First-principles data

TaWS4, vanadium substitutional on tantalum in a sheet, sublattice concentration 1/6; PBEsol; substitutional energy 0.5 eV